N3SiTi4 (space group P6_3/mmc); DFT-r2SCAN; E_f: -1.62 eV/atom